Simulation summary

| formula | space group | case | functional | remark | result |
|---|---|---|---|---|---|
| amorphous Ta2O5 | - | one Ne atom, at one cell's bottleneck, in a ring of 5 Ta and 5 O atoms, centred 1.5 Å from the nearest atom of the undisturbed glass, closest contact Ne to O 2.29 Å, at the transition state | r2SCAN+rVV10 | a learned potential made the glass; the top is approximate, as no saddle converged | ω<sub>harm</sub> of the guest (highest mode, fixed host) 340 cm⁻¹; 2nd largest harmonic wavenumber of the guest species with the host immobilized 230 cm⁻¹ |
| zinc blende Al0.67Sc0.33N with C on 2.08% of the anion sites and O on 2.08% of the anion sites | - | zero external stress, random alloy modelled by one Al<sub>32</sub>Sc<sub>16</sub>CN<sub>46</sub>O SQS | r2SCAN meta-GGA | not checked against measurements | relative energy (wurtzite phase = 0) 109.8 meV per formula unit |
| Ti2CN | I41/amd | Cl migration by the interstitial mechanism, at rest Cl takes a site of C and pushes that atom out | r2SCAN+rVV10 on rescaled r2SCAN geometries | not checked against measurements; the lowest interstitial has a host atom off its site, which may take a high barrier to reach; in the undisturbed crystal it would dissolve less, bind to vacancies much more strongly and perhaps move faster; the small cell strains the interstitial, raising its energy; the small cell strains the saddle, raising its energy; a lower path may have been missed; reaching this path from the most stable site may cost more | migration barrier for 3D diffusion without ZPE correction 4.31 eV; 3D diffusion barrier with r2SCAN zero-point correction 4.30 eV |
| Ge(100)-(2×1), with one H on each dimer atom | - | N atom (in C6H18N3Sn; bonded to 2 C and Sn; one of 3 alike) of the adsorbed product of the step Ge-H* + Sn(NMe2)4 → Ge-Sn(NMe2)3* + HNMe2, coverage 0.78 per nm² | PBEsol ΔSCF on r2SCAN+rVV10 geometries | not checked against measurements; the product may have lower forms | ΔBE(N 1s) relative to N bound to 2 C and Sn in TDMASn vapor -1.22 eV |
| tantalum trialuminide | I4/mmm | D0₂₂, ideal shear in the (110)[1-11] system, relaxed (other stresses zero) | r2SCAN meta-GGA | - | d(Ta–Al) of the most stretched bond at shear strain γ = 0% 2.861 Å; d(Ta–Al) of the most stretched bond at shear strain γ = 1.4% 2.879 Å; d(Ta–Al) of the most stretched bond at shear strain γ = 3.5% 2.908 Å; d(Ta–Al) of the most stretched bond at shear strain γ = 7% 2.962 Å; d(Ta–Al) of the most stretched bond at shear strain γ = 10.5% 3.021 Å; d(Ta–Al) of the most stretched bond at shear strain γ = 14% 3.087 Å |
| α-cristobalite SiO<sub>2</sub>(101) terminated by 4.9 non-geminal single silanol groups per nm² | - | reaction O-ZnCl* + Sb(SiMe3)3 → O-Zn(Sb(SiMe3)2)* + SiMe3Cl (ligand swap with a co-reactant; following O-H* + ZnCl2 → O-ZnCl* + HCl; the grafted Zn is bonded to one O and one OH of the surface), surface supercell of 1.63 nm² | HSE06-D3(BJ)//r2SCAN+rVV10 | not checked against measurements | pre-reaction adsorption energy, negative when bound -1.72 eV; ΔE<sub>rxn</sub> from the separated reactants to the separated products -0.62 eV; reaction energy ΔE, separated reactants → separated products, at the most favorable site found -0.76 eV; energy of the adsorbed products relative to the separated reactants, before desorption -1.31 eV; desorption energy of the gas-phase product 0.69 eV |
| amorphous In-Ga-Zn oxide (In:Ga:Zn = 2:3:1) | - | O atom (bonded to 3 In and 1 Zn; 3.14 Å from the defect) at an O vacancy (charge +2; the missing O was bonded to 4 In; nearest metals In at 2.2 Å, In at 2.4 Å, In at 2.6 Å, Ga at 2.7 Å and In at 2.8 Å) | LAK on r2SCAN geometries | such values missed their lab check; a learned potential made the glass | oxygen-17 quadrupolar coupling C_Q -1.69 MHz |
| monoclinic hafnium dioxide | P2<sub>1</sub>/c | P<sub>O</sub>, threefold-coordinated O site, charge state -1, P displaced off-site on relaxation | DFT (PBEsol) | - | shortest P–Hf distance among the neighbors of P and of its initial site 2.39 Å; stretching constant k(P–Hf) for the nearest Hf among atoms neighboring P or its starting site 10.7 eV/Å²; P–Hf distance for the 2nd nearest Hf atom among the neighbors of P and of its initial site 2.39 Å; P–Hf stretching force constant for the 2nd nearest Hf atom among the neighbors of P and of its initial site 11.9 eV/Å²; 3rd shortest P–Hf distance, counting neighbors of P and of its unrelaxed position 2.58 Å; P–Hf stretching force constant for the 3rd nearest Hf among the neighbors of P and of its initial site 4.5 eV/Å² |
| Al_Mo at the (114)[1-10] symmetric tilt grain boundary in C11b MoSi<sub>2</sub> | - | solute swapped for a Mo atom 2.1 Å from the plane of the boundary, one per 0.81 nm² of boundary area | r2SCAN meta-GGA | not checked against measurements | solute binding energy relative to a substitutional site in bulk MoSi<sub>2</sub>, negative if bound -1.19 eV |
| amorphous In-Ga-Zn oxide (In:Ga:Zn = 2:1:3) | - | O atom (bonded to 1 In and 2 Zn; 3.88 Å from the defect) at an O vacancy (charge 0; the missing O was bonded to 2 In and 1 Zn; nearest metals In at 2.0 Å, Zn at 2.3 Å, In at 2.6 Å, Zn at 2.6 Å and In at 3.0 Å) | r2SCAN meta-GGA | such values missed their lab check; a learned potential made the glass; it may ionize in a larger cell; the sign means little, as η is near 1 | oxygen-17 quadrupolar coupling C_Q -2.31 MHz; electric field gradient asymmetry parameter 0.91 |
| NbC | Fm-3m | Au on Nb's site | PBEsol on r2SCAN geometries | not checked against measurements; the ideal crystal is unstable in this method | heat of solution of gold (references: bulk Au and bulk Nb) 6.80 eV |
| In-Ga-Zn oxide (amorphous, 2:1:2 metal atomic ratio) | - | O atom (bonded to 2 In and 1 Ga; 3.02 Å from the defect) at an O vacancy holding one H (charge -1; as H on metal; the missing O was bonded to 1 In, 1 Ga and 1 Zn; nearest metals Ga at 1.8 Å, Zn at 1.9 Å, Zn at 2.5 Å, In at 2.7 Å and Ga at 3.6 Å) | LAK on r2SCAN geometries | such values missed their lab check; a learned potential made the glass; it may ionize in a larger cell; metals trap two of the electrons, and in HSE06 such forms are almost never as stable as charge +1 | oxygen-17 quadrupolar coupling C_Q 4.93 MHz |
| bare (-111) surface of monoclinic ZrO<sub>2</sub> | - | surface Zr atom (bonded to 6 O, and to N of the adsorbate; 0.8 Å below the adsorbate-free surface's top heavy atom; one of 2 alike) beside intact adsorbed SiH2(NHtBu)2, 0.75 nm⁻² coverage | r2SCAN on r2SCAN+rVV10 geometries | - | Bader charge on Zr in the ground state 2.63 e; Zr Bader charge (core-hole state, incl. hole charge) 2.65 e; spread of the Zr 3d5/2 initial-state shifts across like atoms (highest minus lowest) 0.10 eV |
| reaction Co(acac)* → Co(CH3C(O)CC(CH3)O)* + H* on Co/Si-terminated CoSi2(110) | - | acac: acetylacetonate | r2SCAN+rVV10//rev-vdW-DF2 | this method puts whole depositions too far uphill | energy change of the surface reaction, each species adsorbed on its own -0.09 eV |
| the reaction Al(CH3)2(Cp)* → Al(CH3)2* + (Cp)* on Al-terminated Ni2Al3(10-11) | - | - | r2SCAN+rVV10//rev-vdW-DF2 | this method puts whole depositions too far uphill; an adsorbate's ring lies on the surface, and has nearly left its metal | energy change of the surface reaction, each species adsorbed on its own -0.55 eV |
| h-boron nitride | - | N<sub>B</sub>-B<sub>N</sub> pair, at the measured lattice, charge -1, spin 1/2, about C1 symmetry, nucleus: B with 3 N at 1.46 to 1.49 Å, 4.88 Å from the atom with the most spin | PBEsol on HSE06 geometries | this charge is never the stable one | isotropic ¹¹B hyperfine coupling constant 3.31 MHz; axial part b of the boron-11 hyperfine tensor (where A∥ = a + 2b) 2.97 MHz; e²qQ/h for ¹¹B 2.69 MHz; net spin within the atom's Voronoi cell 0.040 electrons |
| gas-phase protolysis Si(CH3)(N(CH3)2)(OCH3)2 + CH3OH → Si(N(CH3)2)(OCH3)3 + CH4 | - | - | transition-state theory with Eckart tunneling on PW6B95-D3(BJ)//ωB97X-D3(BJ) | the same calculation in ωB97M-V missed its lab check on rates | log₁₀[k<sub>∞</sub>(100 °C)/(cm³ molec⁻¹ s⁻¹)] -38.5; log₁₀[k<sub>∞</sub>(200 °C)/(cm³ molec⁻¹ s⁻¹)] -33.8; log₁₀[k<sub>∞</sub>(300 °C)/(cm³ molec⁻¹ s⁻¹)] -30.7; log₁₀[k<sub>∞</sub>(400 °C)/(cm³ molec⁻¹ s⁻¹)] -28.4 |
| reaction Rh(acac)(cod)* → Rh(cyclo[CH2CH2CHCHCH2CHCHCH])(acac)* + H* on Rh(100) | - | acac: acetylacetonate, cod: 1,5-cyclooctadiene | harmonic transition-state theory on r2SCAN+rVV10//rev-vdW-DF2 | the same calculation in rev-vdW-DF2 missed its lab check on barriers | log₁₀ of the forward rate constant k<sub>f</sub> (s⁻¹) at 200 °C 9.1; log₁₀ of the forward rate constant k<sub>f</sub> (s⁻¹) at 300 °C 9.7; log₁₀ of the forward rate constant k<sub>f</sub> (s⁻¹) at 400 °C 10.2; log10 of the site-normalized backward rate constant in s⁻¹ at unit coverages, 300 °C 5.0; common logarithm of the reaction probability per molecule striking the surface from the gas at 300 °C 0.0 |
| 4-atom zinc cluster on an unsupported MoS<sub>2</sub> monolayer with one out of 16 upper-layer S atoms missing | - | unreacted with the surface | DFT (PBEsol) | the same calculation in r2SCAN+rVV10 missed its lab check; the flat form isn't level | flat-lying to heaped or upright conversion energy -0.12 eV |
| single antimony adatom at an A-type step, with its square microfacet, on Cu(111) | - | - | r2SCAN+rVV10 | - | shortest distance to an Cu atom at the bottom of the step 2.60 Å; QTAIM charge at the foot of the step 0.01 e; absolute Hirshfeld spin moment at the foot of the step 0.00 Bohr magnetons |
| surface reaction HCHO* → HCO* + H* on the (0001) face of ruthenium at an initial methylcyclopentadienyl (MeCp) coverage of 1.9 nm⁻² | - | A = 1.59 nm² | optB88-vdW//rev-vdW-DF2 | the same calculation in rev-vdW-DF2 missed its lab check on clean surfaces' barriers; an adsorbed state may be short-lived | E<sub>TS</sub> − E(separately adsorbed products) 0.65 eV |
| gas-phase ligand exchange Ti(CH3)Cl3 + Al(N(CH3)2)3 → Ti(N(CH3)2)Cl3 + Al(N(CH3)2)2(CH3) | - | - | ωB97M-V//ωB97X-D3(BJ) | not checked against measurements | singlet TS enthalpy relative to isolated reactants (T = 298 K) -11.3 kJ/mol |
| W(110)/amorphous Al<sub>2</sub>O<sub>3</sub>/W(110) with an excess of 6.2 O atoms nm⁻² | - | O atom (bonded to 4 Al at 1.83 to 2.09 Å; 4.0 Å from the defect's centre; 3.8 Å into the amorphous Al2O3 from the electrode's outer plane) at an O vacancy (3.8 Å into the amorphous Al2O3 from the electrode's outer plane) in a stack | r2SCAN meta-GGA | one small model of the interface; the stack has a lower, rebuilt form; includes a wider rearrangement of the stack; a lower structure may be missing | Bader charge on O in the ground state -1.73 e; core-hole-induced increase in on-site electron occupation for bands within about 1 eV of E<sub>F</sub> 0.01 |
| NH<sub>2</sub>-treated Si dangling bond (N3 back-bonded) near the Si<sub>3</sub>N<sub>4</sub>/GaN interface on the polar faces | - | 1.0 Å into amorphous Si<sub>3</sub>N<sub>4</sub> from interface 2 (N face, (000-1), of GaN) | HSE06 hybrid DFT | one site in one model; shallow levels aren't counted; a lower structure may be missing; the carrier is trapped on other atoms nearby | stable charge state at the VBM of GaN 1 e; most stable defect charge when the Fermi energy is at the bottom of the GaN conduction band 0.00 e |
| Mo-N bond breaking by aqueous HCl etchant on surface-oxidized Mo nitride (surface cluster model MoO<sub>2</sub>(OH)-NHMoO<sub>2</sub>OH) | - | extra explicit H2O: 3, etchant: 1 mol/L, preassociated, pathway: metal binds incoming ligand first | ωB97M-V/C-PCM//B3LYP-D4 | this method missed its lab check; the change with temperature is unreliable; the metal has fewer neighbors than in many solids, so may react far more easily than its film; the metal may hold too few waters; ωB97M-V's barriers on metals are below measured ones; forms with a further bridge, which can be much lower, were left out | log₁₀(k<sub>TST</sub>/s⁻¹) per bond (80 °C, [preassociated etchant] = 1 M) 7.6 |
| O vacancy in the near-interface region of amorphous SiO<sub>2</sub> on a single MoS<sub>2</sub> layer | - | distance to interface 2 = 6.5 Å, in a-SiO<sub>2</sub>, Si coordination number 2 | TASK | one site in one model; shallow levels aren't counted | energetically favoured defect charge q throughout the energy gap of single-layer MoS<sub>2</sub> 0.00 e |
| a regular Si-N bond near the interface of Si3N4 on Si(001) | - | 1.8 Å into the amorphous Si3N4 from interface 1, total charge 0, reaction: among the atoms of Si-N + H2O, a step that breaks Si-N and O-H and forms Si-O and N-H | r2SCAN meta-GGA | one path at one site in one model; not checked against measurements | E<sub>IS</sub> relative to neutral site + H<sub>2</sub>O(g) 0.21 eV; final-state energy relative to the isolated neutral site and gas-phase H<sub>2</sub>O -0.01 eV |
| non-crystalline In-Ga oxide of metal composition In:Ga = 3:1 | - | O atom (bonded to 2 In and 1 Ga; 2.88 Å from the defect) at an O vacancy (charge +2; the missing O was bonded to 4 In; nearest metals In at 2.5 Å, In at 2.6 Å, In at 2.7 Å, In at 2.8 Å and Ga at 2.9 Å) | LAK on r2SCAN geometries | such values missed their lab check; a learned potential made the glass | oxygen-17 quadrupolar coupling C_Q 5.61 MHz |
| HfZrO4 | Pc | Ta on Hf's site next to Y on Zr's site, an ordered alloy, in its lowest form at each charge | HSE06 hybrid DFT | not checked against measurements | trap level E<sub>t</sub> − E<sub>v</sub> (0/-) 4.79 eV; ∂(ε(0/-1) − E<sub>VBM</sub>)/∂P 12 meV/GPa; pressure dependence of the (0/-1) level depth below E<sub>C</sub>, d(E<sub>C</sub> − E<sub>T</sub>)/dP -1 meV/GPa |
| the reaction Si2H6* + I* → SiH3SiH2* + HI* on Mo(321) precovered with 5.4 I per nm² | - | 1.11 nm² cell | rev-vdW-DF2 | not checked against measurements; the layer rearranges into a higher form than its reference, and a lower one may exist; an adsorbed state may be short-lived; it may split as it lands; an adsorbate has partly split | energy change of the surface reaction, each species adsorbed on its own 0.37 eV |
| As-vacancy defect near the interface between Al<sub>2</sub>O<sub>3</sub> and In<sub>0.5</sub>Ga<sub>0.5</sub>As(110) | - | 5.0 Å into the In<sub>0.5</sub>Ga<sub>0.5</sub>As from interface 1, the upper (110) face of In<sub>0.5</sub>Ga<sub>0.5</sub>As against Al<sub>2</sub>O<sub>3</sub>, site bonded to 2 Ga + 2 In | HSE06 hybrid DFT | one site in one model | total spin magnetization in charge state -1 0.00 Bohr magnetons; smallest Ga-In spacing across the vacancy for defect charge -1 2.92 Å |
| V_O near the a-La<sub>2</sub>O<sub>3</sub>/a-SiO<sub>2</sub> interface | - | distance to interface 2 = 5.8 Å, in a-SiO<sub>2</sub>, Si coordination number 2 | TASK | one site in one model; a metastable level in HSE06; includes a wider rearrangement of the stack; not converged with the cell's size; an unsure charge correction; the same calculation in HSE06 missed its lab check | (+2/+1) charge transition level above the VBM of amorphous La<sub>2</sub>O<sub>3</sub> 4.23 eV |